Calculated properties

clean (100) surface of silicon with p(2×2) ordering of buckled dimers, adsorbed product of the step HfCp(NMe2)3 → Hf(C5H5)(NMe2)2* + NMe2*, surface coverage 0.85 nm⁻² by r2SCAN on r2SCAN+rVV10 geometries (remark: the product may have lower forms) -> vacuum-level shift upon adsorption (vs. the adsorbate-free surface) -1.64 eV
(101) surface of α-cristobalite SiO$_2$ with a single-silanol density of 4.9 nm⁻², intact adsorbed MeSO3H, surface coverage 0.61 nm⁻² by r2SCAN on r2SCAN+rVV10 geometries -> vacuum-level shift upon adsorption (vs. the adsorbate-free surface) 0.43 eV
β-Si$_3$N$_4$(0001) surface with 6.0 NH$_2$ and 6.0 NH groups per nm², adsorbed product of the step N-SiH(NMe2)2* + NH3 → N-SiH(NH2)(NMe2)* + HNMe2 (earlier: SiH(NMe2)3 binds at N-H and loses NMe2 as HNMe2), surface coverage 0.67 nm⁻² by r2SCAN on r2SCAN+rVV10 geometries (remark: the product may have lower forms) -> vacuum-level shift upon adsorption (vs. the adsorbate-free surface) 0.17 eV
hydroxylated monoclinic HfO2(-111), with 2.3 terminal OH and 2.3 bridging OH per nm², adsorbed product of the step O-H* + (O)2Hf(NMe2)2* → (O)3Hf(NMe2)* + HNMe2 (earlier: Hf(NMe2)4 binds at O-H and loses NMe2 as HNMe2, then the grafted group loses NMe2 as HNMe2 to another O-H), coverage 0.76 per nm² by r2SCAN on r2SCAN+rVV10 geometries (remark: the product may have lower forms) -> vacuum-level shift upon adsorption (vs. the adsorbate-free surface) -0.22 eV
bare MgO(100), intact adsorbed SiH3(NiPr2), coverage 0.71 per nm² by r2SCAN on r2SCAN+rVV10 geometries -> vacuum-level shift upon adsorption (vs. the adsorbate-free surface) 0.21 eV
am-Al$_2$O$_3$ with a surface OH concentration of 7.2 per nm², intact adsorbed N2H4, surface coverage 0.90 nm⁻² by r2SCAN on r2SCAN+rVV10 geometries (remark: one small patch, and a learned potential made the glass; the surface is metastable, as it has a lower form) -> vacuum-level shift upon adsorption (vs. the adsorbate-free surface) -0.70 eV
hydroxyl-covered anatase TiO$_2$(001) with a terminal OH density of 4.7 × 10¹⁴ cm⁻², reacted Hf(NMe2)4 (turned into C8H25HfN4 (with H from the slab, on O and Ti)), surface coverage 0.78 nm⁻² by r2SCAN on r2SCAN+rVV10 geometries (remark: the real surface's full reconstruction is left out; other products may be lower) -> vacuum-level shift upon adsorption (vs. the adsorbate-free surface) -1.04 eV
Si0.5Ge0.5(100)-(2×1), with one H on each dimer atom, reacted CF3COOH (turned into C2H2F3O2 (with H from the slab, on Si)), coverage 0.82 per nm² by r2SCAN on r2SCAN+rVV10 geometries (remark: one random arrangement of the alloy; other products may be lower) -> vacuum-level shift upon adsorption (vs. the adsorbate-free surface) 0.32 eV
hydroxylated monoclinic ZrO$_2$(-111) surface (4.5 bridging OH/nm²), reacted Hf(NEtMe)4 (turned into C12H33HfN4 (with H from the slab, on O and Zr)), surface coverage 0.75 nm⁻² by r2SCAN on r2SCAN+rVV10 geometries (remark: other products may be lower) -> vacuum-level shift upon adsorption (vs. the adsorbate-free surface) -0.51 eV
fully H-covered 4H-SiC(0001) (one adatom on each surface Si site), reacted H2O2 (split into OH (with H from the slab, on Si) and H2O (with no bond to the surface)), surface coverage 1.02 nm⁻² by r2SCAN on r2SCAN+rVV10 geometries (remark: other products may be lower) -> vacuum-level shift upon adsorption (vs. the adsorbate-free surface) -0.29 eV
beta-Ga$_2$O$_3$ (010) (clean surface), reacted EtSH (split into C2H5S (on Ga) and H (on O)), surface coverage 0.73 nm⁻² by r2SCAN on r2SCAN+rVV10 geometries (remark: the surface is metastable, as it has a lower form; other products may be lower) -> vacuum-level shift upon adsorption (vs. the adsorbate-free surface) -0.64 eV